Computed values

| formula | symmetry | theory | mixing energy relative to In4AlP4Sb and Ga4AlP4Sb in the R3m structure [meV per atom] |
|---|---|---|---|
| In2Ga2AlP4Sb | Pm, no. 6 | DFT-r2SCAN | 14.52 |